Calculated properties

GGA-PBEsol run on AlSb (space group F-43m), +3% biaxial strain in the (111) plane finished: computed band gap = 0.6 eV; vs observed: unstrained AlSb (zincblende, F-43m): band gap 1.65 eV